First-principles data

Task: estimate the DFT-HSE06 result for ZrP2S8 in P-4n2.
Answer: calculated Eg 2.25 eV

Task: estimate the r2SCAN+U result for Li₄VCl₆F in R3m.
Answer: calculated Eg 1.49 eV

Task: estimate the DFT-HSE06 result for SnTc(PO₄)₂ in C2/m.
Answer: calculated Eg 3.08 eV

Q: What does DFT-r2SCAN give for NbVCo₃ in P1̄?
A: The calculated Eg is 0.00 eV.

Q: What does DFT-HSE06 give for Cs₄Sr₃Br₁₀ in I4/mmm?
A: The calculated Eg is 5.43 eV.

Task: estimate the DFT-HSE06 result for NaAcOCl₂ in P4/nmm.
Answer: calculated Eg 5.88 eV

Task: estimate the DFT-r2SCAN result for Ti₅Ge₂Si₂ in Cmce.
Answer: calculated Eg 0.00 eV

Q: What does r2SCAN+rVV10 give for ordered Cs₀.₂₅Li₀.₇₅SnBr₃ in Im3̄?
A: The calculated Eg is 1.84 eV.